* beta-uranium sesquinitride, (0001) surface plane, 11.3 Å film: MS1 density of states within about 0.2 eV of the Fermi energy 0.822 states/eV per atom, spin polarization near the Fermi level 99.48 %, largest local spin magnetic moment μ_spin 1.586 Bohr magnetons
* MoPtNi2 [I4/mmm], (100) surface plane, 7.5 Å film: DFT-r2SCAN density of states within about 0.2 eV of the Fermi energy 0.790 states/eV per atom